{"formula": "BiMn2ScO6", "sg": "No. 146", "case": "-2.4% biaxial strain in the (0001) plane, other dimensions held", "xc": "HSE06 hybrid DFT", "computed VBM–CBM gap [eV]": 0.66}
{"formula": "TiSnS2Se2", "case": "nanosheet, -1% biaxial strain in its plane", "xc": "DFT (PBE)", "workfunction [eV]": 5.68}
{"formula": "cubic BaSnO3", "measured": "electronic permittivity 3.39 (cubic perovskite, single crystal, melt-grown, ellipsometry), refractive index 2.2 (cubic perovskite, single crystal, at 400 nm)", "xc": "DFT (PBE)", "remark": "doubtful", "⟨ε∞⟩": 5.473, "directionally averaged long-wavelength refractive index": 2.340}
{"formula": "calcite-type ScBO3", "xc": "HSEsol", "computed VBM–CBM gap [eV]": 6.31}